1. W2Ru3Co3 in P-6m2: TM electronic DOS in a window of about ±0.4 eV centered on the Fermi energy 0.882 states/eV per atom
2. Ag2TeS in Cmc21, (110) surface, 4.1 Å film: vdW-DF3-opt1 electron affinity (EA) 4.0 eV
3. Ca3Pd9B2Sn in P-3m1, Cd-on-Ca substitution (12-fold site), site fraction 1/6: r²SCAN electronic DOS in a window of about ±0.4 eV centered on the Fermi energy 0.325 states/eV per atom
4. Al3PAs2 (10-10) surface in P63mc, thickness t = 10.3 Å: HSE06 VBM depth below vacuum 5.8 eV
5. La2CuGa4Al3 in C222, Fe substituting for Al (5-fold site), 1 in 9: PBEsol electronic DOS in a window of about ±0.4 eV centered on the Fermi energy 0.393 states/eV per atom, DOS spin polarization near EF -15.47 %, cell spin magnetic moment 1.241 μB, largest on-site spin moment 1.270 μB
6. YbGa in Pm-3m, (110) surface, 10.0 Å film: r²SCAN work function Φ 3.1 eV
7. CsPbAs in R3m: PET-OMAD-S+D3(BJ) (machine-learned potential) mean atomic volume 34 A^3/atom
8. Ga2Pd8Ge (010) surface in Immm, thickness t = 10.5 Å: PBEsol electronic DOS in a window of about ±0.2 eV centered on the Fermi energy 0.448 states/eV per atom